Computed values

## PbSn4Se5 (I4/m), under uniaxial strain of +1.2% in the [100] direction
GGA-PBEsol results
V/N: 27.0 Å3/atom

## Cd4MgS4Te (R3m), uniaxially strained by +2.4% along [0001], zero transverse strain
HSE06 results
computed energy gap: 0.69 eV